Ti$_6$RuTeSe [P$\bar{6}$2c]
functional: MS-B86bl
density of states within about 0.4 eV of the Fermi level: 0.884 states/eV per atom

YScZnIn [F$\bar{4}$3m]
functional: vdW-DF3-opt2
density of states within about 0.4 eV of the Fermi level: 0.724 states/eV per atom

SnNbPt$_2$Se$_8$ [P2/m]
functional: r²SCAN+rVV10
density of states within about 0.4 eV of the Fermi level: 0.267 states/eV per atom
shear modulus (Hill average): 19.63 GPa
Young's modulus (Hill average): 50.01 GPa
Poisson's ratio (Hill average): 0.274

MgRh4ZnGa2 [I-4m2]
functional: r2SCAN
density of states within about 0.4 eV of the Fermi level: 0.287 states/eV per atom
energy relative to the P4/mmm order with 100% unlike pairs: 8.776 meV/atom

HfTiPt$_9$In [I4/mmm]
functional: PBEsol
density of states within about 0.4 eV of the Fermi level: 0.403 states/eV per atom

Mo$_2$WGa$_3$O$_{12}$ [C2/m]
functional: LDA
density of states within about 0.4 eV of the Fermi level: 0.158 states/eV per atom

ordered MnPt$_5$As$_{0.5}$P$_{0.5}$ [I4/mmm], spin-restricted
functional: TPSS
density of states within about 0.4 eV of the Fermi level: 1.361 states/eV per atom

SnTa$_3$Se$_6$Te$_2$ [P3m1], at 4.5 GPa
functional: HSE06
density of states within about 0.4 eV of the Fermi level: 0.418 states/eV per atom